First-principles data

* trigonal Te (P3121), (0001) surface, 6.0 Å film: DFT (PBE) (remark: doubtful) mean distance to the nearest neighbour 3.090 Å, shortest distance between two atoms 3.090 Å
* B1 ScSe, (001) surface plane, 8.1 Å film: DFT (PBEsol) mean distance to the nearest neighbour 2.609 Å, distance between the film's outermost nuclei 5.794 Å, shortest distance between two atoms 2.502 Å
* NbW2MoSi8 (Cmmm, no. 65), (010) surface plane, 11.9 Å film: DFT (PBEsol) mean distance to the nearest neighbour 2.546 Å, distance between the film's outermost nuclei 10.43 Å, shortest distance between two atoms 2.493 Å
* Zn2SSe (P3m1, no. 156), (11-20) surface plane, 7.9 Å film: DFT (PBE) mean distance to the nearest neighbour 2.335 Å, distance between the film's outermost nuclei 6.480 Å, shortest distance between two atoms 2.269 Å
* CoAl (P-6m2, no. 187), (11-20) surface plane, 8.1 Å film: DFT (PBEsol) mean distance to the nearest neighbour 2.368 Å, distance between the film's outermost nuclei 6.991 Å, shortest distance between two atoms 2.317 Å
* orthorhombic tridymite (SiO2) (C2221), (110) surface, 13.1 Å film: DFT (PBEsol) mean distance to the nearest neighbour 1.590 Å, distance between the film's outermost nuclei 11.80 Å, shortest distance between two atoms 1.537 Å
* cubic ZrN, (001) surface plane, 11.5 Å film: DFT (PBE) mean distance to the nearest neighbour 2.254 Å, distance between the film's outermost nuclei 9.323 Å, shortest distance between two atoms 2.186 Å
* B2 MnPd (Pm-3m), (110) surface, 8.7 Å film: DFT (PBEsol) (remark: not the ground state) mean distance to the nearest neighbour 2.618 Å, distance between the film's outermost nuclei 6.615 Å, shortest distance between two atoms 2.574 Å
* FeSe (P6_3/mmc, no. 194), (11-20) surface plane, 7.4 Å film: DFT (PBEsol) mean distance to the nearest neighbour 2.343 Å, distance between the film's outermost nuclei 7.322 Å, shortest distance between two atoms 2.343 Å
* InPb (R-3m, no. 166), (11-20) surface plane, 3.5 Å film: DFT (PBE) mean distance to the nearest neighbour 3.237 Å, distance between the film's outermost nuclei 1.407 Å, shortest distance between two atoms 3.224 Å
* KFe2S3 (Cmcm, no. 63), (110) surface plane, 6.7 Å film: DFT (PBEsol) (remark: doubtful) mean distance to the nearest neighbour 2.276 Å, distance between the film's outermost nuclei 5.294 Å, shortest distance between two atoms 2.087 Å
* Ga4AlPAs4 (I-4m2, no. 119), (100) surface plane, 4.0 Å film: DFT (PBEsol) mean distance to the nearest neighbour 2.369 Å, distance between the film's outermost nuclei 3.107 Å, shortest distance between two atoms 2.281 Å
* CoCdAs (P4/nmm, no. 129), (100) surface plane, 10.0 Å film: DFT (PBEsol) mean distance to the nearest neighbour 2.427 Å, distance between the film's outermost nuclei 8.495 Å, shortest distance between two atoms 2.221 Å
* ZrSiC2 (P3m1, no. 156), (11-20) surface plane, 8.2 Å film: DFT (PBEsol) mean distance to the nearest neighbour 1.955 Å, distance between the film's outermost nuclei 6.724 Å, shortest distance between two atoms 1.764 Å
* wurtzite AlP, (10-10) surface plane, 6.7 Å film: DFT (PBEsol) mean distance to the nearest neighbour 2.307 Å, distance between the film's outermost nuclei 4.887 Å, shortest distance between two atoms 2.267 Å
* PtPdTe4 (P2_1/c, no. 14), (001) surface plane, 6.6 Å film: DFT (PBEsol) mean distance to the nearest neighbour 2.674 Å, distance between the film's outermost nuclei 5.079 Å, shortest distance between two atoms 2.663 Å
* Li2MnFeAs2O8 (Pmc2_1, no. 26): DFT (PBE) (remark: not the ground state; doubtful) mean distance to the nearest neighbour 1.834 Å
* face-centered cubic Pd, (001) surface plane, 11.7 Å film: r2SCAN meta-GGA mean distance to the nearest neighbour 2.759 Å, distance between the film's outermost nuclei 9.733 Å, shortest distance between two atoms 2.756 Å
* ZrBrCl (P4/nmm, no. 129), (100) surface plane, 11.6 Å film: DFT (PBE) mean distance to the nearest neighbour 2.626 Å, distance between the film's outermost nuclei 10.74 Å, shortest distance between two atoms 2.542 Å
* high-temperature clinoenstatite (MgSiO3) (C2/c, no. 15), (001) surface plane, 9.8 Å film: r2SCAN meta-GGA mean distance to the nearest neighbour 1.679 Å, distance between the film's outermost nuclei 8.318 Å, shortest distance between two atoms 1.548 Å
* TiSiO4 (Pmn2_1, no. 31), (100) surface plane, 5.7 Å film: DFT (PBE) mean distance to the nearest neighbour 1.706 Å, distance between the film's outermost nuclei 5.632 Å, shortest distance between two atoms 1.644 Å
* SnSb2S2Te2 (R3m, no. 160), 2D sheet, 1 layer: rev-vdW-DF2 mean distance to the nearest neighbour 2.885 Å, height between the outermost atoms 10.29 Å, lattice constant a 4.149 Å
* Ni2GaBi (Pmn2_1, no. 31), (100) surface plane, 8.1 Å film: DFT (PBE) mean distance to the nearest neighbour 2.493 Å, distance between the film's outermost nuclei 6.355 Å, shortest distance between two atoms 2.402 Å
* Mg2CdZnO4 (R3m, no. 160), (11-20) surface plane, 6.2 Å film: DFT (PBE) mean distance to the nearest neighbour 2.004 Å, distance between the film's outermost nuclei 5.055 Å, shortest distance between two atoms 1.906 Å
* Si5C2Ge3 (Imm2), (100) surface, 3.5 Å film: DFT (PBEsol) mean distance to the nearest neighbour 2.019 Å, distance between the film's outermost nuclei 3.227 Å, shortest distance between two atoms 1.783 Å
* WMoS2Te2 (Pm, no. 6), 2D sheet, 1 layer: PBE+D3(BJ) mean distance to the nearest neighbour 2.529 Å, height between the outermost atoms 3.473 Å, lattice constant a 3.186 Å, lattice constant b 6.220 Å
* Sc2In3AlN6 (C2/m), (010) surface, 9.6 Å film: r2SCAN meta-GGA mean distance to the nearest neighbour 2.126 Å, distance between the film's outermost nuclei 7.956 Å, shortest distance between two atoms 1.973 Å
* wurtzite BN, (10-10) surface plane, 6.6 Å film: DFT (PBEsol) mean distance to the nearest neighbour 1.418 Å, distance between the film's outermost nuclei 7.986 Å, shortest distance between two atoms 1.418 Å
* LaYSb2 (R-3m), (11-20) surface, 9.0 Å film: DFT (PBE) mean distance to the nearest neighbour 3.075 Å, distance between the film's outermost nuclei 6.998 Å, shortest distance between two atoms 2.981 Å
* InScN2 (P3m1, no. 156), (11-20) surface plane, 3.5 Å film: DFT (PBEsol) mean distance to the nearest neighbour 2.019 Å, distance between the film's outermost nuclei 2.090 Å, shortest distance between two atoms 1.996 Å
* CdHgSSe (R3m, no. 160), (11-20) surface plane, 6.3 Å film: DFT-LDA mean distance to the nearest neighbour 2.489 Å, distance between the film's outermost nuclei 4.614 Å, shortest distance between two atoms 2.442 Å
* Ag (Fm-3m, no. 225), (111) surface plane, 14.4 Å film: DFT (PBE) mean distance to the nearest neighbour 2.918 Å, distance between the film's outermost nuclei 11.88 Å, shortest distance between two atoms 2.917 Å